First-principles data

At the DFT (r2SCAN) level, Ge3Si5 (I-42m) shows a density of 3.539 g/cc, an average nearest-neighbor distance ⟨dNN⟩ of 2.375 Å, a unit-cell edge length a of 5.519 Å, a unit-cell parameter c of 11.04 Å and an average nearest-neighbor distance at the 4-coordinate Ge site of 2.400 Å.
According to DFT (PBEsol), LiCoBr4 (I-4, tetragonal) has a density of 3.714 g/cc, an average nearest-neighbor distance ⟨dNN⟩ of 2.334 Å, a unit-cell edge length a of 5.719 Å, a unit-cell parameter c of 10.54 Å and an average nearest-neighbor distance at the 4-coordinate Co site of 2.297 Å.
According to r2SCAN+D3(BJ), AuAsS (Cm, monoclinic) has a density of 8.247 g/cc, an average nearest-neighbor distance ⟨dNN⟩ of 2.330 Å, a unit-cell edge length a of 8.178 Å, a b-axis lattice constant of 5.590 Å, a unit-cell parameter c of 5.751 Å and a conventional unit-cell parameter β of 111.4 degrees.
At the DFT (r2SCAN) level, Ta3NbCo4Ge4 (P-43m, cubic) shows a density of 10.61 g/cc, an average nearest-neighbor distance ⟨dNN⟩ of 2.453 Å, a unit-cell edge length a of 5.665 Å, an average nearest-neighbor distance around Nb (CN = 4) of 2.454 Å and an average nearest-neighbor distance around Ta (CN = 4) of 2.453 Å.
According to DFT (r2SCAN), RbK3N4F2 (Cm, monoclinic) has a density of 2.581 g/cc, an average nearest-neighbor distance ⟨dNN⟩ of 2.077 Å, a unit-cell edge length a of 14.20 Å, a b-axis lattice constant of 3.831 Å, a unit-cell parameter c of 7.049 Å and a conventional unit-cell parameter β of 94.91 degrees.
According to DFT (r2SCAN), In2CF2 (P-3m1, trigonal) has a density of 7.087 g/cc, an average nearest-neighbor distance ⟨dNN⟩ of 2.356 Å, a unit-cell edge length a of 3.582 Å, a unit-cell parameter c of 5.898 Å and an average nearest-neighbor distance at the 7-coordinate In site of 2.373 Å.
According to hybrid DFT (HSE06), ordered Y2Se1.5S1.5 (Pmc21, orthorhombic) has a density of 4.948 g/cc, an average nearest-neighbor distance ⟨dNN⟩ of 2.790 Å, a unit-cell edge length a of 3.938 Å, a b-axis lattice constant of 15.89 Å, a unit-cell parameter c of 7.389 Å and an average first-shell bond length around the Y site of 2.909 Å.
According to DFT (r2SCAN), NaIrF6 (R-3m, rhombohedral) has a density of 5.110 g/cc, an average nearest-neighbor distance ⟨dNN⟩ of 1.986 Å, a unit-cell edge length a of 7.272 Å, a unit-cell parameter c of 7.008 Å and an average nearest-neighbor distance at the 12-coordinate Na site of 2.756 Å.
According to DFT (r2SCAN), In5AlAs3P3 (P3m1) has a density of 4.864 g/cc, an average nearest-neighbor distance ⟨dNN⟩ of 2.543 Å, a unit-cell edge length a of 4.193 Å, a unit-cell parameter c of 20.60 Å and an average nearest-neighbor distance at the 4-coordinate P site of 2.548 Å.
At the DFT (PBEsol) level, SrHfO3 (R-3c, rhombohedral) shows a density of 7.707 g/cc, an average nearest-neighbor distance ⟨dNN⟩ of 2.160 Å, a unit-cell edge length a of 5.779 Å, a unit-cell parameter c of 14.04 Å and an average nearest-neighbor distance at the 6-coordinate Hf site of 2.073 Å. In the lab, SrHfO3 (perovskite) shows a density of 7.74 g/cm³ (from unit-cell volume).
According to DFT (r2SCAN), NiGaP (F-43m, cubic) has a density of 6.339 g/cc, an average nearest-neighbor distance ⟨dNN⟩ of 2.385 Å, a unit-cell edge length a of 5.507 Å and an average nearest-neighbor distance at the 4-coordinate Ga site of 2.385 Å.
According to DFT (r2SCAN), Ti3Rh (Pm-3m, cubic) has a density of 6.424 g/cc, an average nearest-neighbor distance ⟨dNN⟩ of 2.824 Å, a unit-cell edge length a of 3.994 Å and an average nearest-neighbor distance at the 12-coordinate Ti site of 2.824 Å.
According to DFT (r2SCAN), IrPtCu6 (P4/mmm, tetragonal) has a density of 12.90 g/cc, an average nearest-neighbor distance ⟨dNN⟩ of 2.588 Å, a unit-cell edge length a of 3.673 Å, a unit-cell parameter c of 7.333 Å and an average nearest-neighbor distance at the 12-coordinate Pt site of 2.602 Å.
At the DFT (r2SCAN) level, Ba2Y2Zn3Ag5 (P1) shows a density of 6.671 g/cc, an average nearest-neighbor distance ⟨dNN⟩ of 2.839 Å, a unit-cell edge length a of 6.170 Å, a b-axis lattice constant of 6.252 Å, a unit-cell parameter c of 8.747 Å and an average nearest-neighbor distance around Zn (CN = 3) of 2.694 Å.
According to DFT (r2SCAN), Nb2InC MAX phase (P63/mmc) has a density of 8.196 g/cc, an average nearest-neighbor distance ⟨dNN⟩ of 2.402 Å, a unit-cell edge length a of 3.182 Å, a unit-cell parameter c of 14.45 Å and an average nearest-neighbor distance at the 12-coordinate In site of 3.111 Å. Experimentally, it has a density of 8.3 g/cm³ and a = 3.17, c = 14.37 Å.
At the r2SCAN+D3(BJ) level, CaMn2O8 (P-3m1, trigonal) shows a density of 2.944 g/cc, an average nearest-neighbor distance ⟨dNN⟩ of 1.655 Å, a unit-cell edge length a of 6.021 Å and an average nearest-neighbor distance at the 6-coordinate Ca site of 2.327 Å.
At the DFT (r2SCAN) level, MgCdPb2N4 (I-4) shows a density of 7.851 g/cc, an average nearest-neighbor distance ⟨dNN⟩ of 2.143 Å, a unit-cell edge length a of 5.051 Å, a unit-cell parameter c of 10.07 Å and an average nearest-neighbor distance at the 4-coordinate N site of 2.186 Å.
At the DFT (r2SCAN) level, BeCd2ZnTe4 (R3m) shows a density of 5.540 g/cc, an average nearest-neighbor distance ⟨dNN⟩ of 2.645 Å, a unit-cell edge length a of 4.388 Å, a unit-cell parameter c of 43.67 Å and an average first-shell bond length around the Te site of 2.689 Å.
At the DFT (r2SCAN) level, HfNb2Ru3 (P4/mmm, tetragonal) shows a density of 11.46 g/cc, an average nearest-neighbor distance ⟨dNN⟩ of 2.747 Å, a unit-cell edge length a of 3.205 Å, a unit-cell parameter c of 9.415 Å and an average nearest-neighbor distance at the 8-coordinate Hf site of 2.780 Å.
At the r2SCAN+rVV10 level, NbReSeTe3 (P3m1) shows a density of 8.171 g/cc, an average nearest-neighbor distance ⟨dNN⟩ of 2.683 Å, a unit-cell edge length a of 3.603 Å, a unit-cell parameter c of 13.39 Å and an average nearest-neighbor distance at the 6-coordinate Re site of 2.690 Å.
At the DFT (PBEsol) level, Lu2AsO2 (I4/mmm, tetragonal) shows a density of 9.117 g/cc, an average nearest-neighbor distance ⟨dNN⟩ of 2.371 Å, a unit-cell edge length a of 3.665 Å, a unit-cell parameter c of 12.39 Å and an average nearest-neighbor distance at the 4-coordinate Lu site of 2.149 Å.
According to DFT (r2SCAN), Sc6BiAs2Se3 (C2/m, monoclinic) has a density of 5.564 g/cc, an average nearest-neighbor distance ⟨dNN⟩ of 2.711 Å, a unit-cell edge length a of 12.42 Å, a b-axis lattice constant of 5.575 Å, a unit-cell parameter c of 7.863 Å and a conventional unit-cell parameter β of 108.4 degrees.
According to DFT (PBEsol), Sc2CoIn (Cmmm) has a density of 6.006 g/cc and an average nearest-neighbor distance ⟨dNN⟩ of 2.784 Å.
At the DFT (r2SCAN) level, Pb3Ge2Si (P3m1) shows a density of 7.035 g/cc, an average nearest-neighbor distance ⟨dNN⟩ of 2.718 Å, a unit-cell edge length a of 4.456 Å, a unit-cell parameter c of 10.91 Å and an average nearest-neighbor distance at the 4-coordinate Pb site of 2.729 Å.
According to DFT (PBEsol), InP (I4/m, tetragonal) has a density of 5.708 g/cc, an average nearest-neighbor distance ⟨dNN⟩ of 2.568 Å, a unit-cell edge length a of 10.21 Å, a unit-cell parameter c of 3.255 Å and an average nearest-neighbor distance at the 8-coordinate P site of 2.858 Å. Experiment gives InP (cubic, F-43m) a density of 4.79 g/cm³.
At the DFT (r2SCAN) level, Ba4SrAu2S4O4 (Immm, orthorhombic) shows a density of 5.928 g/cc, an average nearest-neighbor distance ⟨dNN⟩ of 2.366 Å, a unit-cell edge length a of 7.641 Å, a b-axis lattice constant of 8.805 Å, a unit-cell parameter c of 10.19 Å and an avg. NN distance (O) of 2.065 Å.
At the DFT (r2SCAN) level, Cu2PbS2Se (Imm2) shows a density of 5.985 g/cc, an average nearest-neighbor distance ⟨dNN⟩ of 2.354 Å, a unit-cell edge length a of 3.931 Å, a b-axis lattice constant of 12.20 Å, a unit-cell parameter c of 5.522 Å and an average nearest-neighbor distance at the 4-coordinate Pb site of 2.721 Å.
According to DFT (r2SCAN), MgZnAl4O8 (R3m) has a density of 4.122 g/cc, an average nearest-neighbor distance ⟨dNN⟩ of 1.864 Å, a unit-cell edge length a of 5.687 Å, a unit-cell parameter c of 14.05 Å and an average first-shell bond length around the Al site of 1.905 Å.
At the DFT (r2SCAN) level, MgZn3Se4 (P-43m) shows a density of 4.721 g/cc, an average nearest-neighbor distance ⟨dNN⟩ of 2.474 Å, a unit-cell edge length a of 5.735 Å and an average nearest-neighbor distance at the 4-coordinate Mg site of 2.543 Å.
According to DFT (r2SCAN), GeSn2Te2Se (C2) has a density of 5.964 g/cc, an average nearest-neighbor distance ⟨dNN⟩ of 2.830 Å, a unit-cell edge length a of 7.481 Å, a b-axis lattice constant of 13.67 Å, a unit-cell parameter c of 7.505 Å and a conventional unit-cell parameter β of 110.7 degrees.
At the DFT (r2SCAN) level, Rb2InBi (Cmcm, orthorhombic) shows a density of 4.896 g/cc, an average nearest-neighbor distance ⟨dNN⟩ of 3.469 Å, a unit-cell edge length a of 11.36 Å, a b-axis lattice constant of 9.388 Å, a unit-cell parameter c of 6.292 Å and an average nearest-neighbor distance at the 2-coordinate In site of 3.146 Å.
According to DFT (r2SCAN), MgBeSe2 (Pmc21, orthorhombic) has a density of 3.700 g/cc, an average nearest-neighbor distance ⟨dNN⟩ of 2.328 Å, an average nearest-neighbor distance around Mg (CN = 4) of 2.551 Å and an average nearest-neighbor distance around Be (CN = 4) of 2.276 Å.